Simulation summary

At the rev-vdW-DF2//r2SCAN+rVV10 level, the reaction [C6H15O3Si]* + HfCp2Me2 → Me* + [C6H15O3Si]Hf(C5H5)2Me* (HfCp2Me2 = bis(cyclopentadienyl)dimethylhafnium) at a full inhibitor layer of trimethoxy(propyl)silane (bound by Si(nPr)(OMe)3 → SiC6H15O3* + ½ H2; 1.9 per nm²), less one molecule per cell, on pristine Ru(0001) (1.57 nm² of surface per supercell) (remark: not checked against measurements; from a constrained structure, not a true saddle) shows an E<sub>TS</sub> relative to the separated reactants of 0.28 eV and a reaction barrier from the adsorbed state of 1.61 eV. According to rev-vdW-DF2//r2SCAN+rVV10, the reaction O-H* + Ru(tmm)(CO)3 → O-Ru(CO)3(tmm·H)* (Ru(tmm)(CO)3 = tricarbonyl(trimethylenemethane)ruthenium) at a full inhibitor layer of butanethiol (bound by BuSH → C4H9S* + H*; 0.7 per nm²) on dehydrated amorphous SiO<sub>2</sub> with 1.4 free OH groups per nm² and strained, exposed Si atoms (1.45 nm² of surface per supercell) (remark: not checked against measurements; from a constrained structure, not a true saddle; one patch of a glass that a learned potential made; the slab has a lower form; the true top may be higher) has an E<sub>TS</sub> relative to the separated reactants of 0.47 eV and an inhibitor-induced shift in transition-state energy (inhibited minus uninhibited surface, each at its best site) of 0.20 eV. According to optB88-vdW//r2SCAN+rVV10, the reaction MoCl5 → MoCl5* (in which the surface's O-H bond parts) on GaN(0001) with 0.75 ML OH + 0.25 ML H<sub>2</sub>O on the surface Ga atoms (1.05 nm² of surface per supercell) (remark: r2SCAN+rVV10 missed its lab check on barriers; from a constrained structure, not a true saddle; the polar slab has an unscreened field; the slab has a lower form) has an E<sub>TS</sub> relative to the separated reactants of -0.56 eV. At the optB88-vdW//r2SCAN+rVV10 level, the reaction MoCl5 → MoCl4* + Cl* at a full inhibitor layer of (dimethylamino)trimethylsilane (bound by SiMe3(NMe2) + F* → C2H6N* + SiC3H9F; 2.5 per nm²) on HfO<sub>2</sub> (amorphous, 6.7 surface F per nm²) (1.19 nm² of surface per supercell) (remark: not checked against measurements; one patch of a glass that a learned potential made; the slab has a lower form) shows an E<sub>TS</sub> relative to the separated reactants of -0.18 eV, a reaction barrier from the adsorbed state of 0.89 eV and an inhibitor-induced shift in transition-state energy (inhibited minus uninhibited surface, each at its best site) of 1.31 eV. According to optB88-vdW//r2SCAN+rVV10, the reaction O-H* + Ru(tmm)(CO)3 → O-Ru(CO)3(tmm·H)* (Ru(tmm)(CO)3 = tricarbonyl(trimethylenemethane)ruthenium) at a full inhibitor layer of butylphosphonic acid (bound by BuPO3H2 + OH* → PC4H10O3* + H2O; 3.8 per nm²), less one molecule per cell, on non-crystalline RuO<sub>2</sub> skin on Ru(0001) carrying 3.8 OH groups per nm² (native oxide of ruthenium, modelled) (1.57 nm² of surface per supercell) (remark: not checked against measurements; a surface atom is drawn up, over an unknown barrier; from a constrained structure, not a true saddle; its electronic state is in doubt; one patch of a glass that a learned potential made; the reference layer relaxed to a lower form) has an E<sub>TS</sub> relative to the separated reactants of 2.63 eV, a reaction barrier from the adsorbed state of 3.41 eV and an inhibitor-induced shift in transition-state energy (inhibited minus uninhibited surface, each at its best site) of 2.82 eV. At the rev-vdW-DF2//r2SCAN+rVV10 level, the reaction [C6H5N]H* + Ru(EtCp)2 → [C6H5N]Ru(EtCp)* + EtCpH (Ru(EtCp)2 = bis(ethylcyclopentadienyl)ruthenium) at a full inhibitor layer of aniline (bound by aniline → C6H6N* + ½ H2; 3.9 per nm²) on Mo(110), with half a layer of O in threefold hollows (2×1) (1.82 nm² cell) (remark: not checked against measurements; from a constrained structure, not a true saddle) shows an E<sub>TS</sub> relative to the separated reactants of 5.35 eV and a reaction barrier from the adsorbed state of 5.95 eV. According to optB88-vdW//r2SCAN+rVV10, the reaction N-[C6H12BO2]* + Ru(EtCp)2 → N-Ru(EtCp)* + [C6H12BO2]EtCp (Ru(EtCp)2 = bis(ethylcyclopentadienyl)ruthenium) at a full inhibitor layer of pinacolborane (bound by HBpin + H* → BC6H12O2* + H2; 1.7 per nm²), less one molecule per cell, on NH<sub>2</sub>/NH-terminated amorphous Si<sub>3</sub>N<sub>4</sub> (4.3 NH<sub>2</sub>/nm², 4.3 NH/nm²) (1.16 nm² of surface per supercell) (remark: not checked against measurements; from a constrained structure, not a true saddle; its edge-sharing tetrahedra may be unusually reactive; one patch of a glass that a learned potential made; the slab has a lower form) has an E<sub>TS</sub> relative to the separated reactants of 4.60 eV and a reaction barrier from the adsorbed state of 6.09 eV. According to rev-vdW-DF2//r2SCAN+rVV10, the reaction MoO2Cl2 → MoO2Cl2* (between the inhibitors) at a full inhibitor layer of 2,2,6,6-tetramethyl-3,5-heptanedione (enol) (bound by Hthd → C11H19O2* + ½ H2; 1.7 per nm²) on clean TiN(100) surface (1.78 nm² of surface per supercell) (remark: not checked against measurements; its electronic state is in doubt; the top may be a constrained point on the way into the layer) has an E<sub>TS</sub> relative to the separated reactants of -0.79 eV.